[TASK] W replacing Ga, plus added H, near the interface of an amorphous SiO2 layer on amorphous InGaZnO4, distance from interface 1 into the amorphous InGaZnO4: 6.1 Å (remark: one site in one model; shallow levels aren't counted; the passivant doesn't stay bonded at the defect; includes a wider rearrangement of the stack): stable charge with the Fermi level at the VBM of amorphous InGaZnO4 = 4 e, stable charge with the Fermi level at the CBM of amorphous InGaZnO4 = 2 e
[TASK] an O vacancy with added S near the interface of amorphous Al2O3 on amorphous InGaZnO4, 1.5 Å into the amorphous InGaZnO4 from interface 1 (remark: one site in one model; shallow levels aren't counted): stable charge with the Fermi level at the VBM of amorphous InGaZnO4 = 2 e, stable charge with the Fermi level at the CBM of amorphous InGaZnO4 = 0.00 e